Computed values

a (110)-oriented tetragonal NbIr8 surface (I4/mmm) (5.8 Å thick) was studied in DFT-HSE06, where its calculated electronic band gap equals 0.00 eV.

a (010)-oriented monoclinic Rb2SrSn2Se4 surface (C2/m) (6.3 Å thick) was studied in DFT-HSE06, where its calculated electronic band gap equals 2.25 eV.

orthorhombic Cs4CdFeF8 (Cmmm) was studied in MS1, where its calculated electronic band gap equals 1.62 eV.

a (10-11)-oriented rhombohedral Co2Pd3 surface (R-3m) (4.6 Å thick) was studied in PBEsol+DMFT, where its calculated electronic band gap equals 0.00 eV.

TiMn2O6 (P-31m) was studied in DFT-PBEsol (remark: not the ground state), where its calculated electronic band gap equals 0.83 eV.

hexagonal SrCaPt6Ga4 (P6/mmm) was studied in AM05, where its calculated electronic band gap equals 0.00 eV.

Within HSE06+D3, triclinic B4Te3SeS4 (P1) is found to have a calculated electronic band gap of 1.67 eV.

Within DFT-PBEsol, a (001)-oriented tetragonal RaCrS2 surface (P4/nmm) (9.1 Å thick) is found to have a calculated electronic band gap of 0.00 eV.

triclinic PdSnS4 (P-1) was studied in DFT (LDA), where its calculated electronic band gap equals 0.48 eV.

Within DFT-HSE06, a (101) surface slab of Mg4GaSn (approximately 11 Å thick, {111} in cubic notation, with lithium replacing the outermost magnesium) is found to have a calculated electronic band gap of 0.00 eV.

Within HISS, the (010) surface of Pd2Ni (Immm) (9.2 Å film) is found to have a calculated electronic band gap of 0.00 eV.

a (110)-oriented cubic IrNiSi surface (F-43m) (3.8 Å thick) was studied in DFT-r2SCAN, where its calculated electronic band gap equals 0.00 eV.